4H-carborundum, complex of Sc incorporated on the Si sublattice and As incorporated on the Si sublattice, 4H polytype, charge +1, spin 1/2, on the hexagonal site of Si and the quasi-cubic site of Si, about Cs symmetry, nucleus: Si with 4 C at 1.87 to 1.89 Å, 4.5 Å from the atom with the most spin, mean of 2 alike; DD-PBE0 on HSE06 geometries; N↑ − N↓ in the atom's Voronoi cell 0.011 electrons
baddeleyite-type hafnium dioxide, complex of Si incorporated on the Hf sublattice and In incorporated on the Hf sublattice, charge 0, spin 1/2, about C1 symmetry, nucleus: Hf with 7 O at 2.03 to 2.25 Å, 2.22 Å from the atom with the most spin; PBEsol on HSE06 geometries (remark: a lower, rearranged state exists); N↑ − N↓ in the atom's Voronoi cell -0.009 electrons
monoclinic zirconium oxide, Au incorporated on the Zr sublattice, charge -2, spin 1/2, about C1 symmetry, nucleus: Zr with 7 O at 2.00 to 2.28 Å, 3.67 Å from the atom with the most spin; r2SCAN on HSE06 geometries; N↑ − N↓ in the atom's Voronoi cell 0.009 electrons
zincblende gallium(III) phosphide, complex of Si incorporated on the Ga sublattice and O incorporated on the P sublattice, charge +1, spin 1/2, about Cs symmetry, nucleus: Si with 1 O at 1.64 Å and 3 P at 2.27 to 2.34 Å, part of the defect, 3.9 Å from the atom with the most spin; r2SCAN on HSE06 geometries (remark: this charge is never the stable one); N↑ − N↓ in the atom's Voronoi cell 0.021 electrons
hexagonal lanthanum(III) oxide (space group P-3m1, trigonal), complex of Y incorporated on the La sublattice and Al incorporated on the La sublattice, charge -1, spin 1/2, about Cs symmetry, nucleus: La with 7 O at 2.36 to 2.72 Å, 6.96 Å from the atom with the most spin; DD-PBE0 on HSE06 geometries; N↑ − N↓ in the atom's Voronoi cell 0.004 electrons
hafnon (hafnium orthosilicate), Cu incorporated on the Hf sublattice, charge -1, spin 1, about C2v symmetry, nucleus: Si with 4 O at 1.63 Å, 3.39 Å from the atom with the most spin, mean of 2 alike; r2SCAN on HSE06 geometries; N↑ − N↓ in the atom's Voronoi cell 0.003 electrons
zincblende SiGe, complex of Sb incorporated on the Si sublattice and P incorporated on the Ge sublattice, an ordered alloy, charge +1, spin 1/2, about C3v symmetry, nucleus: Si with 4 Ge at 2.38 to 2.40 Å, 6.44 Å from the atom with the most spin, mean of 3 alike; DD-PBE0 on HSE06 geometries; N↑ − N↓ in the atom's Voronoi cell 0.020 electrons
diamond cubic elemental silicon, complex of Sb at a substitutional site and Au at a substitutional site, charge 0, spin 1, about C3v symmetry, nucleus: Si with 4 Si at 2.35 to 2.37 Å, 3.83 Å from the atom with the most spin, mean of 6 alike; DFT-HSE06 (remark: the ground state is unsure); N↑ − N↓ in the atom's Voronoi cell 0.041 electrons; PAW-sphere s spin population of the atom 0.002 electrons; p contribution to the site's PAW-sphere spin magnetisation 0.011 electrons; d-orbital spin population in the atom's PAW sphere 0.004 electrons
diamond-cubic germanium, complex of P at a substitutional site and Bi at a substitutional site, at the measured lattice, charge +1, spin 1/2, about Cs symmetry, nucleus: Ge with 3 Ge at 2.42 to 2.44 Å and 1 Bi at 2.70 Å, 4.52 Å from the atom with the most spin, mean of 2 alike; PBEsol on HSE06 geometries (remark: this charge is never the stable one); N↑ − N↓ in the atom's Voronoi cell 0.065 electrons
HfZrO4 (hafnium zirconate) (space group Pc, monoclinic), complex of Ti incorporated on the Hf sublattice and F incorporated on the O sublattice, polar orthorhombic phase, Hf and Zr in alternate (001) planes, charge 0, spin 1/2, on the O site with 2 Hf and 1 Zr at a mean 2.11 Å, about C1 symmetry, nucleus: Hf with 7 O at 2.02 to 2.29 Å, 3.72 Å from the atom with the most spin; DD-PBE0 on HSE06 geometries; N↑ − N↓ in the atom's Voronoi cell 0.002 electrons
beta-gallia (space group C2/m, monoclinic), complex of Hf incorporated on the Ga sublattice and Fe incorporated on the Ga sublattice, charge +1, spin 5/2, on the Ga site with 6 O at a mean 2.00 Å and the Ga site with 6 O at a mean 2.00 Å, about C1 symmetry, nucleus: Fe with 6 O at 1.92 to 2.18 Å, part of the defect and with the most spin; PBEsol on HSE06 geometries; N↑ − N↓ in the atom's Voronoi cell 4.048 electrons
wurtzite gallium(III) nitride (space group P63mc, hexagonal), complex of P incorporated on the N sublattice and Fe incorporated on the Ga sublattice, charge -1, spin 2, about Cs symmetry, nucleus: P with 3 Ga at 2.20 Å and 1 Fe at 2.25 Å, part of the defect, 2.25 Å from the atom with the most spin; DFT-HSE06; N↑ − N↓ in the atom's Voronoi cell 0.060 electrons; PAW-sphere s spin population of the atom 0.010 electrons; p contribution to the site's PAW-sphere spin magnetisation 0.015 electrons; d-orbital spin population in the atom's PAW sphere 0.005 electrons